{"compound": "clean W(110)", "system": "WF6 adsorbed on a full inhibitor layer of bis(dimethylamino)dimethylsilane (bound by SiMe2(NMe2)2 → SiC4H12N* + C2H6N*; 1.3 per nm²), supercell area of 1.48 nm²", "method": "optB88-vdW//r2SCAN+rVV10", "remark": "not checked against measurements; the inhibitors move aside, over an unknown barrier", "molecular ΔE_ads (negative for binding) [eV]": -0.61}
{"compound": "bare TiN(100)", "system": "tricarbonyl(cycloheptatriene)molybdenum adsorbed on a full inhibitor layer of acetylacetone (enol) (bound by Hacac → C5H7O2* + ½ H2; 3.4 per nm²), less one molecule per cell,, 1.78 nm² cell", "method": "optB88-vdW//r2SCAN+rVV10", "remark": "not checked against measurements", "molecular ΔE_ads (negative for binding) [eV]": -0.68}
{"compound": "clean Ru(0001)", "system": "HfCl4 adsorbed on a full inhibitor layer of 1-octanethiol (bound by OctSH → C8H17S* + ½ H2; 5.7 per nm²), less one molecule per cell,, supercell area of 1.57 nm²", "method": "r2SCAN+rVV10", "remark": "not checked against measurements; it binds more strongly between the inhibitors; the reference layer relaxed to a lower form", "molecular ΔE_ads (negative for binding) [eV]": -0.35}
{"compound": "clean (100) surface of TiC", "system": "bis(ethylcyclopentadienyl)ruthenium adsorbed, supercell area of 1.21 nm²", "method": "r2SCAN+rVV10", "remark": "not checked against measurements", "molecular ΔE_ads (negative for binding) [eV]": -0.99}
{"compound": "clean Cu(111)", "system": "(1-ethyl-1,4-cyclohexadiene)(ethylbenzene)ruthenium adsorbed on a full inhibitor layer of aniline (bound by aniline → C6H6N* + ½ H2; 5.4 per nm²), less one molecule per cell,, supercell area of 1.48 nm²", "method": "optB88-vdW//r2SCAN+rVV10", "remark": "not checked against measurements", "molecular ΔE_ads (negative for binding) [eV]": -0.91}
{"compound": "methylated amorphous SiO2 (a model of SiOCH), with 2.8 Si-CH3 and 1.4 OH per nm², carrying the product of O-H* + Mo(PhEt)2 → O-Mo(PhEt)(PhEt·H)*", "system": "H2 adsorbed, supercell area of 1.45 nm²", "method": "ωB97M-V//r2SCAN+rVV10", "remark": "not checked against measurements; one patch of a glass that a learned potential made; the precursor's own reaction is doubtful; the slab may have a lower form", "molecular ΔE_ads (negative for binding) [eV]": -0.09}
{"compound": "amorphous WO3 with 4.1 OH per nm² (a model of tungsten's native oxide)", "system": "MoCl5 adsorbed on a full inhibitor layer of acetic acid (bound by AcOH + OH* → C2H3O2* + H2O; 3.4 per nm²), 1.46 nm² cell", "method": "optB88-vdW//r2SCAN+rVV10", "remark": "not checked against measurements; one patch of a glass that a learned potential made", "molecular ΔE_ads (negative for binding) [eV]": -1.22}
{"compound": "hydroxylated monoclinic HfO2(-111), with 2.3 terminal OH and 2.3 bridging OH per nm²", "system": "tetrakis(dimethylamido)hafnium adsorbed on a full inhibitor layer of (dimethylamino)trimethylsilane (bound by SiMe3(NMe2) + H* → SiC3H9* + C2H7N; 3.1 per nm²), less one molecule per cell,, 1.31 nm² cell", "method": "r2SCAN+rVV10", "remark": "not checked against measurements; the reference layer relaxed to a lower form", "molecular ΔE_ads (negative for binding) [eV]": -0.73}
{"compound": "amorphous TiO2 with 4.1 OH per nm², carrying the product of O-H* + MoO2Br2 → O-MoO2Br* + HBr", "system": "H2 adsorbed, 1.46 nm² cell", "method": "r2SCAN+rVV10", "remark": "not checked against measurements; one patch of a glass that a learned potential made; the precursor's own reaction is doubtful", "molecular ΔE_ads (negative for binding) [eV]": -0.09}
{"compound": "hydroxylated monoclinic ZrO2(-111), with 4.5 bridging OH per nm², carrying the product of O-H* + Mo(NMe2)4 → O-Mo(NMe2)3* + HNMe2", "system": "H2 adsorbed, 1.33 nm² cell", "method": "ωB97M-V//r2SCAN+rVV10", "remark": "not checked against measurements; a bond of the adsorbed molecule is much longer than in the gas; includes a rearrangement of the surface; the precursor's own reaction is doubtful", "molecular ΔE_ads (negative for binding) [eV]": 0.02}
{"compound": "clean Mo(110)", "system": "MoF6 adsorbed on a full inhibitor layer of butanethiol (bound by BuSH → C4H9S* + ½ H2; 5.9 per nm²), supercell area of 1.54 nm²", "method": "optB88-vdW//r2SCAN+rVV10", "remark": "not checked against measurements; the adsorbed precursor is ionized, so this holds only at about one per cell", "molecular ΔE_ads (negative for binding) [eV]": -1.42}
{"compound": "amorphous Al2O3 with 7.2 OH per nm², carrying the product of Mo(MeCp)(CO)2(NO) → Mo(MeCp)(CO)(NO)* + CO", "system": "H2 adsorbed, 1.11 nm² cell", "method": "HSE06-D3(BJ)//r2SCAN+rVV10", "remark": "not checked against measurements; one patch of a glass that a learned potential made; the slab has a lower form", "molecular ΔE_ads (negative for binding) [eV]": -0.13}
{"compound": "bare cubic TaN(100), distorted", "system": "bis(tert-butylimido)bis(dimethylamido)molybdenum adsorbed, supercell area of 1.54 nm²", "method": "rev-vdW-DF2//r2SCAN+rVV10", "remark": "not checked against measurements; a structure isn't fully relaxed; its electronic state is in doubt; the adsorbed molecule has a nearly broken bond; the ideal slab's distortion is peculiar to this cell", "molecular ΔE_ads (negative for binding) [eV]": -5.66}